Calculated properties

According to r²SCAN, the (10-10) MnNiSe<sub>2</sub> surface (P-3m1, no. 164) (film thickness 6.3 Å) has an electron work function of 5.35 eV.
At the r²SCAN level, a (11-20) film of Ba5Sr2 (about 10 Å thick ({110} on the underlying cubic axes)) shows an electron work function of 2.46 eV.
At the GGA-PBEsol level, the (001) LaRhSi surface (P2<sub>1</sub>3, no. 198) (film thickness 6.3 Å) shows an electron work function of 3.41 eV.
At the DFT-LDA level, the (100) UMn<sub>4</sub>P<sub>2</sub> surface (P4<sub>2</sub>/mnm, no. 136) (film thickness 10.4 Å) (remark: doubtful: the cells may be in different spin or electronic states, so their differences needn't come from the stated change) shows an electron work function of 4.82 eV.